Li2TlIO6 in R3 by DFT-r2SCAN → electron effective mass 0.47 m₀
Li2HgAlF8 in Cmmm by DFT-r2SCAN → m*_h,a 0.54 m₀, hole effective mass along the c axis 8.7 m₀, hole mass along the b-axis 22 m₀
Sc6AsP2S3 in C2/m by DFT-r2SCAN → elastic tensor component C46 -9.0 GPa
Y4Al4O11 in Pm by DFT-r2SCAN → 4d-projected electron count per Y site in the occupied bands 1.3, centre of gravity of the occupied Y 4d states with respect to the top of the valence band -5.55 eV, 3p-projected electron count per Al site in the occupied bands 0.8, centre of gravity of the occupied Al 3p states with respect to the top of the valence band -6.21 eV, 2p-projected electron count per O site in the occupied bands 5.1, centre of gravity of the occupied O 2p states with respect to the top of the valence band -5.54 eV
C6H7ClINO4 in P-1 by r2SCAN+rVV10 shifted to the HSE06 gap → 589 nm refractive index along an indicatrix axis inclined at 45° to a 1.63, real part of the refractive index at 589 nm with the electric field 28° off the b axis 1.85, n at 589 nm along the indicatrix axis 18° from the crystallographic c axis 1.98
CaNi4Bi12 in Im-3 by r2SCAN+rVV10 → unscreened Drude plasma energy 3.53 eV, lowest plasmon frequency 14.67 eV, −ε_1/ε_2 at 633 nm 0.32, solar absorptance α_s (opaque) 33 %, visible transmittance T_vis at a film thickness of 10 nm 19 %, interband ε_2 averaged over 800–2500 nm 55
CdI2-type VCl2 by r2SCAN+U+rVV10 → band-gap shift per unit pressure -8.1 meV/GPa, calculated bandgap volume deformation potential α_V 0.18 eV, calculated derivative of the smallest direct gap with respect to ln V 0.18 eV, fractional change in magnetic moment per fractional change in volume 0.06, bulk modulus 22.2 GPa; vs experiment: bulk modulus 22.5 GPa
C6H13Cl2NO5 in P2_1 by r2SCAN+rVV10 → mean Bader effective charge Q_B of C 0.65 e, mean Bader effective charge Q_B of H 0.30 e, mean Bader effective charge Q_B of O -1.23 e, mean Bader effective charge Q_B of N -1.17 e, mean Bader effective charge Q_B of Cl -0.24 e
RbNaPuF6 in P-31c by r2SCAN shifted to the HSE06 gap → static refractive index n(0) 1.40, optical permittivity ε_opt 1.97, index of refraction at 589 nm 1.41, birefringence in the long-wavelength limit 0.032, Δn(589 nm) 0.033, Abbe coefficient 75
Y2HfRh5Ga2 in P4/mbm by DFT-r2SCAN → mean Bader effective charge Q_B of Y 1.74 e, mean Bader effective charge Q_B of Hf 1.67 e, mean Bader effective charge Q_B of Rh -1.12 e, mean Bader effective charge Q_B of Ga 0.23 e
ScRuZn in Imma by DFT-r2SCAN → EFG V_zz (Sc) -1.29 ×10²¹ V/m², η of the EFG at Sc 0.36, magnitude of the Sc quadrupole coupling constant 6.84 MHz, Sc NQR frequency ν_NQR (highest line) 1.45 MHz, EFG V_zz (Ru) -6.49 ×10²¹ V/m², η of the EFG at Ru 0.10
NiPt in P-1 by DFT-r2SCAN → N(E_F) 0.89 per eV per atom
EuCrTeO6 in P-31c by DFT-r2SCAN → Eu atomic magnetic moment μ(Eu) 6.15 Bohr magnetons, Cr atomic magnetic moment μ(Cr) 2.25 Bohr magnetons
Na3Zn2SbO6 in C2/m by DFT-r2SCAN → formation energy per atom -1.78 eV/atom
Sr2FeVO6 in P4/mmm by r2SCAN+U → EFG V_zz (Sr) -0.68 ×10²¹ V/m², η of the EFG at Sr 0.00, magnitude of the Sr quadrupole coupling constant 5.02 MHz, Sr NQR frequency ν_NQR (highest line) 0.836 MHz, EFG V_zz (Fe) 8.78 ×10²¹ V/m², η of the EFG at Fe 0.00
Hf4ZnC2N in R-3m by DFT-r2SCAN → Hf 5d contribution to N(E_F) in states per eV per Hf atom 0.36, Zn 3d contribution to N(E_F) in states per eV per Zn atom 0.013, C 2p contribution to N(E_F) in states per eV per C atom 0.057, N 2p contribution to N(E_F) in states per eV per N atom 0.087
C8H10Br2N6O2Zn in P-1 by r2SCAN+rVV10 → energy above the hull (EAH) 98 meV atom⁻¹, cohesive energy 4.67 eV/atom, mass density 2.34 g/cm3
YMg3Ag in P2_1/m by DFT-r2SCAN → elastic tensor component C44 6.1 GPa, elastic tensor component C55 26.8 GPa, elastic tensor component C66 12.8 GPa, elastic tensor component C15 -1.8 GPa, elastic tensor component C25 0.3 GPa, elastic tensor component C35 -5.8 GPa
Rb2UCl5F in Cm by r2SCAN+U → 4p-projected electron count per Rb site in the occupied bands 6.0, centre of gravity of the occupied Rb 4p states with respect to the top of the valence band -10.24 eV, 6d-projected electron count per U site in the occupied bands 1.6, centre of gravity of the occupied U 6d states with respect to the top of the valence band -3.65 eV, 5f-projected electron count per U site in the occupied bands 2.8, centre of gravity of the occupied U 5f states with respect to the top of the valence band -0.88 eV
LaMg2GeSi in I4mm by DFT-r2SCAN → color coordinate L* 77, redness (a*) -1, CIELAB b* 4, chroma (C*_ab) 4
SrCoSn3 in I4mm by DFT-r2SCAN → σ_abs/V for a small spherical nanoparticle in water at λ = 400–700 nm 15 μm²/μm³, σ_abs/V for a small spherical nanoparticle in water at λ = 700–1350 nm 4.5 μm²/μm³
AgIn17Ga11 in Cm by DFT-r2SCAN → mean Bader effective charge Q_B of Ag -0.43 e, mean Bader effective charge Q_B of In 0.13 e, mean Bader effective charge Q_B of Ga -0.16 e
CrTeBr in P3m1 by r2SCAN+rVV10 → magnitude of the Cr spin magnetic moment with spin-orbit coupling 3.16 Bohr magnetons, magnitude of the Te spin magnetic moment with spin-orbit coupling 0.23 Bohr magnetons, net spin magnetisation including spin-orbit coupling 3.01 μB per formula unit
Sr2Ca3P4 in P2_1/c by DFT-HSE06 → calculated energy gap 1.52 eV
MgHfCl6 in P-31c by r2SCAN+rVV10 shifted to the HSE06 gap → static refractive index n(0) 1.82, optical permittivity ε_opt 3.30, index of refraction at 589 nm 1.85, birefringence in the long-wavelength limit 0.020, Δn(589 nm) 0.021, Abbe coefficient 33
Sc8C3OS3 in R-3m by DFT-r2SCAN → EFG V_zz (C) -0.31 ×10²¹ V/m², η of the EFG at C 0.95, EFG V_zz (O) -0.43 ×10²¹ V/m², η of the EFG at O 0.00, magnitude of the O quadrupole coupling constant 0.269 MHz, O NQR frequency ν_NQR (highest line) 0.081 MHz
La12ScCo7 in R-3 by DFT-r2SCAN → average Bader volume of La 32.2 Å³, average Bader volume of Sc 11.4 Å³, average Bader volume of Co 23.0 Å³
MnFe3 in I4/mmm by DFT-r2SCAN → Mn atomic magnetic moment μ(Mn) 3.46 Bohr magnetons
GdYH2I4 in P-6m2 by r2SCAN+rVV10 → formation energy per atom -1.39 eV/atom
MgGe3Br8 in R-3m by r2SCAN+rVV10 → energy above the hull (EAH) 16 meV atom⁻¹, cohesive energy 2.99 eV/atom, mass density 4.25 g/cm3
Li5Fe3Sn2O10 in P-1 by r2SCAN+U → electron effective mass along [100] 20 m₀
YCo2Ga3 in P6/mmm by DFT-r2SCAN → calculated energy gap 0.00 eV